Crystal  Case  Method  Remark  Energy of the initial state relative to the neutral passivated site alone and H2O in the gas [eV]
Si0.75Ge0.25(001)/SiO2 interface with Si0.75Ge0.25 pseudomorphically strained to Si  Si dangling bond (backed by two Si and one Ge, a centre of the Pb family) near the interface, 0.9 Å into the Si0.75Ge0.25 from interface 1, total charge 0, reaction: Si-F + H2O → Si-OH + HF  r2SCAN+rVV10  one path at one site in one model; the reactants have a lower arrangement; not checked against measurements  -0.25